First-principles data

third transition state in the aqueous cleavage of the Hf-N bond of Hf(NH2)3-NHHf(NH2)3 (a cluster model of a nitrogen-rich nitride of Hf) by HF2⁻, 3 further explicit waters, etchant at 1 mol/L, a path on which the metal first binds the new group; at this point: Hf-F forms by ωB97M-V/SMD//B3LYP-D4 -> Hf-N Wiberg bond order (bond to the leaving group) 0.53, intrinsic atomic orbital charge on the central Hf 1.63 e, intrinsic atomic orbital charge on the leaving N -0.96 e, Hf-F Wiberg bond order (forming bond) 0.08
niobium trialuminide (NbAl3) [#139], D022 structure, in tension along [100], other stresses relaxed by RPBE -> true tensile stress (at 13.8% tensile strain) 20.4 GPa
adsorbed CH3 on the (100) surface of rhodium, 1.16 nm² cell by r²SCAN+rVV10//rev-vdW-DF2 -> mean adsorption energy per adsorbate (negative if bound) (0.9 per nm²) -2.19 eV, mean adsorption energy per adsorbate (negative if bound) (3.4 per nm²) -2.18 eV, mean adsorption energy per adsorbate (negative if bound) (5.2 per nm²) -2.16 eV, mean adsorption energy per adsorbate (negative if bound) (6.9 per nm²) -2.11 eV, mean adsorption energy per adsorbate (negative if bound) (8.6 per nm²) -2.01 eV, mean adsorption energy per adsorbate (negative if bound) (10.3 per nm²) -1.84 eV
alpha-Ga2O3 [R-3c], Be on Ga's site by DD-RSH-CAM (remark: the carriers may be the host's own; a charge may not be stable; this method missed its lab check) -> highest stable charge 3 e
anatase (titanium dioxide), Co-on-Ti substitution, net spin 1 μB at charge 0 and 2 μB at charge -1, in a metastable form at charge -1 by DFT-HSE06 (remark: the same atoms are lower as another defect; a lower electronic state was found; such energies were too low in their lab check) -> vertical emission energy if radiative (electron capture at charge 0) 1.26 eV, vertical photoionization energy (electron release from charge -1) 3.27 eV
the gas-phase ion-pair formation e⁻ + SnF4(CO) → SnF3(CO)⁺ + F⁻ + e⁻ by CCSD(T)//ωB97X-D3(BJ) (remark: not checked against measurements) -> thermochemical threshold energy at 0 K 10.19 eV
freestanding ZrO2 membrane with (110) faces and 6 cation layers, derived from the tetragonal P42/nmc polymorph, indexed on a 3.6 × 3.6 × 5.2 Å cell, with 2 HF taken up on each face per 26 Å² cell by HSE06 on r²SCAN+rVV10 geometries (remark: not checked against measurements; it may have no barrier to the lower form; sensitive to the arrangement of H; only metastable) -> magnitude of the difference between its faces' vacuum levels 0.00 eV
zinc-blende ZnS(110) with as many H2S as top-layer Zn, one in three dissociated to SH and H, Al atom (in C2H6Al; bonded to 2 C, and to 2 S of the surface) of the adsorbed product of the step S-H* + AlMe3 → S-AlMe2* + CH4, coverage 0.82 per nm² by PBEsol ΔSCF on r²SCAN+rVV10 geometries (remark: its lab check passed, but had no case like this; the surface is metastable, as it has a lower form; its calibration, in a metal, may not carry over; the product may have lower forms) -> core-level Al 2p3/2 binding energy (from the vacuum level of the adsorbate-free surface, calibrated to one measured line) 77.80 eV
(111)-oriented bixbyite Y2O3 with a clean surface, reaction Y* + GeCl4(g) → [1 Ge in Y's place, with 1 Cl adsorbed]* + YCl3(g) at a top Y atom (originally bonded to 5 O), 1.94 nm² cell by r²SCAN+rVV10 (remark: not checked against measurements) -> reaction energy of the conversion -0.68 eV
Mo(110) (clean), band of the C-H stretch of CH bonded to two C and Mo (the lower in wavenumber of 2 such; one mode per cell) at the reacting site after the step aniline → NHPh* + H* (aniline dissociates at a bond to H), 1.1 nm² cell by rev-vdW-DF2 (remark: not checked against measurements; the product may have lower forms) -> infrared intensity (per cell, field normal to the surface) 0.0 km/mol
V_N defect in the interface region of a-Al2O3 on a-Si3N4, 1.8 Å into the amorphous Si3N4 from interface 2, at a site bonded to 3 Si by TASK (remark: one site in one model; a metastable level in HSE06; the glass itself may hold the carrier; the same calculation in HSE06 missed its lab check) -> transition level above valence band of amorphous Si3N4 (+3/+2) 0.87 eV, transition level above valence band of amorphous Si3N4 (+2/+1) 0.12 eV
clean surface of InGaZnO4 in the amorphous phase, C atom (in C6H18N3Si; bonded to 3 H and N; C-N 1.45 Å; one of 5 alike) of reacted SiH(NMe2)3 (split into C6H18N3Si (on O and Zn) and H (on Ga)), coverage 0.86 per nm² by PBEsol ΔSCF on r²SCAN+rVV10 geometries (remark: not checked against measurements; one small patch, and a learned potential made the glass; other products may be lower) -> core-level C 1s binding-energy shift (relative to C bonded to 3 H and N in gaseous SiH(NMe2)3) 0.60 eV